Calculated properties

AM05 predicts that W3Ta4Mo5 [Imm2] (remark: doubtful: it includes the strain energy of another functional's geometry) has an enthalpy of mixing ΔH_mix from the Fm-3m end members WMo3 and WTa3 of -98.50 meV atom⁻¹.